First-principles data

| Compound | Symmetry | Case | Theory | Remark | Result |
|---|---|---|---|---|---|
| V-Rh-Ga compound VRh₂Ga | P4/mmm | neutral Ga vacancy defect, 32-atom cell, from the pure elements | HSE | doubtful: it includes the strain energy of another functional's geometry | defect formation energy 2.48 eV |
| cobalt nickel silicide (Co₅Ni₃Si₄) | Pm | - | r²SCAN | - | lattice constant a 4.866 Å; lattice constant b 3.667 Å; lattice constant c 6.996 Å |